Calculated properties

- S2SeZn3 (#186), Cd_Zn center (next to 3 S and 1 Se), on 1 of 24 sublattice sites: r2SCANh theoretical widest gap near the Fermi level 2.796 eV, theoretical gap between filled and empty levels 2.796 eV
- Ga3BAs4 (P3m1): r²SCAN density of states within about 0.4 eV of the Fermi level 0.023 states/eV per atom
- B4Ti3V (#8): GGA-PBEsol (remark: doubtful: it relaxed to a cell whose proportions differ from the given one's by over 8%) volume 10 Å³ per atom
- Cl2I2Na2Sn (#65): PET-OMat-S (machine-learned potential) formation energy -1.3 eV per atom
- Hf3RhPd2Al3 (P-62m), (10-10) surface, 12.4 Å film: HSEsol (remark: doubtful: it includes the strain energy of another functional's geometry) surface energy 2.3 J/m²
- filled skutterudite Ru4Sb12Sr, As_Sb center, on 1 of 24 sublattice sites: r²SCAN substitution energy 0.0 eV
- La2Ni2GeSi (P-6m2), neutral Ni vacancy (next to 3 Ge), 24-atom cell: HSE density of states within about 0.4 eV of the Fermi level 0.578 states/eV per atom
- CuLaS2 (#62), (100) facet, 7.2 Å slab: SevenNet-l3i5 (machine-learned potential) surface energy 0.5 J/m²
- Mg3N3W (#63), (001) facet, 4.4 Å slab: vdW-DF-cx theoretical band gap 0.1 eV
- LiNi2P2 (#139), Mg_Li center, on 1 of 5 sublattice sites: r²SCAN lattice constant a 3.755 Å, lattice constant c 9.098 Å, mean distance from the doped site to its 16 nearest neighbours 2.906 Å, change in volume per atom 0.615 %
- AsGa5P4 (#119), (100) facet, 5.8 Å slab: GGA-PBEsol ionization potential 5.2 eV
- YRh6Si4 (P-6m2), neutral Si vacancy (9-fold site), 33-atom cell, from the pure elements: GGA-PBEsol formation energy 4.7 eV
- Ta2V3Sn (P63/mmc): MACE-MPA-0 (machine-learned potential) elastic constant C44 76.99 GPa, Poisson's ratio (Hill average) 0.317
- YZrZn2 (Fm-3m): LDA density of states within about 0.2 eV of the Fermi level 1.119 states/eV per atom, mean Fermi velocity 2.315 10⁵ m/s
- InNbO4 (P2/c), Re substituting for Nb, 1 in 4: HSE theoretical widest gap near the Fermi level 2.099 eV, theoretical gap between filled and empty levels 1.861 eV, net spin moment of the cell 2 μB, largest spin moment on one atom 1.046 μB
- Ti6W3CoNi2 (Cmmm): PET-OMat-S (machine-learned potential) formation energy -0.2 eV per atom
- Ag2GeS3 (#44), (010) facet, 11.6 Å slab: BEEF-vdW (remark: doubtful: it includes the strain energy of another functional's geometry) surface energy 0.2 J/m²
- PoZn (#216), neutral Vac_Zn center, cell size N_atoms = 32: r²SCAN mean outward shift of the defect site's first shell of neighbours -0.256 Å, largest shift of a host atom 0.256 Å
- Ti3IrCo2 (P-3m1), (10-10) surface, 7.3 Å film: BEEF-vdW (remark: doubtful) largest spin moment on one atom 0.728 μB
- Ti3Mo2Al (P4/mmm), (110) surface, 9.1 Å film: LDA density of states within about 0.2 eV of the Fermi level 1.195 states/eV per atom
- Ca2CuO3 (#71), (100) facet, 8.1 Å slab: r²SCAN work function 3.4 eV
- Ga2GeSe (I-42d), (110) surface, 8.1 Å film: HSE theoretical band gap 1.4 eV
- In2GaAl5N8 (Cm), neutral N vacancy (site 7 of 8), 32-atom cell: r²SCAN mean outward shift of the defect site's first shell of neighbours -0.027 Å, largest shift of a host atom 0.286 Å
- Se3Te5V9 (#1): BEEF-vdW (remark: doubtful: the cells may differ in a second way, such as a distortion that only some of them made, so their differences needn't come from the stated change) density of states within about 0.4 eV of the Fermi level 0.701 states/eV per atom